When SrCa5O6 (space group C2/m) is calculated with r2SCAN meta-GGA, the direction-averaged hole mass mh (harmonic mean) is 0.887 m0.
We ran rVV10 on a sheet of ZrTi2Sn2S10 (space group C2/m) (1 layer) and found that its direction-averaged hole mass mh (harmonic mean) is 0.419 m0.
When MgCa2S3 (space group Immm, No. 71) is calculated with r2SCAN meta-GGA, the direction-averaged hole mass mh (harmonic mean) is 0.543 m0 and the median ħω of optical transitions is 7.012 eV.
When Ti2PbBaO6 (space group Pmm2, No. 25) is calculated with HISS, the direction-averaged hole mass mh (harmonic mean) is 0.591 m0.